Calculated properties

Rb2KAu3Bi2 (R-3m), neutral Bi interstitial, 32-atom cell, from the pure elements by SevenNet-0+D3(BJ) (machine-learned potential) => formation energy 0.50 eV
monoclinic Zr8CO3 (C2/m), neutral Zr-site vacancy (site 3 of 3), relative to the pure elements, supercell of 36 atoms by MS-PBEl (remark: doubtful: it includes the strain energy of another functional's geometry) => formation energy 3.57 eV
monoclinic W2SrO6 (C2/m), neutral O-site vacancy (site 1 of 2), relative to the pure elements, supercell of 27 atoms by optB88-vdW (remark: doubtful: it includes the strain energy of another functional's geometry) => formation energy 5.57 eV
triclinic ZnHgCd3S5 (P1), neutral Cd-site vacancy (site 3 of 3), relative to the pure elements, supercell of 30 atoms by PET-OMAD-S (machine-learned potential) => formation energy 3.93 eV
monoclinic AlGa3In4Sb8 (Pm), neutral Sb-site vacancy (site 2 of 8), relative to the pure elements, supercell of 32 atoms by PET-OMAD-S+D3(BJ) (machine-learned potential) => formation energy 2.27 eV
Pb3Cd3S4Se2 (Cm), neutral Cd vacancy (next to 4 S), 36-atom cell, from the pure elements by mBEEF (remark: doubtful: it includes the strain energy of another functional's geometry) => formation energy 2.13 eV
tetragonal InRu3Ta2 (P4/mmm), neutral Ta-site vacancy, relative to the pure elements, supercell of 24 atoms by PET-OMAD-S (machine-learned potential) => formation energy 2.07 eV
tetragonal ZnNi6Ta (P4/mmm), neutral Ta-site vacancy, relative to the pure elements, supercell of 32 atoms by r²SCAN+rVV10 (remark: doubtful: it includes the strain energy of another functional's geometry) => formation energy 4.02 eV
cubic Ir4Ca3Ge4 (I-43m), neutral Ge antisite on the Ir site, relative to the pure elements, supercell of 33 atoms by PET-OMat-S (machine-learned potential) => formation energy 1.77 eV
tetragonal Al2NiRh (P4/mmm), neutral Al antisite on the Ni site (next to 8 Al, 1 Ni and 5 Rh), relative to the pure elements, supercell of 24 atoms by MACE-MPA-0 (machine-learned potential) => formation energy 1.54 eV
rhombohedral AuPd3P8 (R-3), neutral interstitial B atom, relative to the pure elements, supercell of 24 atoms by r²SCAN => formation energy 2.42 eV
orthorhombic Cd6STe5 (C222), neutral Cd-site vacancy (next to 4 Te), relative to the pure elements, supercell of 24 atoms by MACE-MPA-0 (machine-learned potential) => formation energy 1.53 eV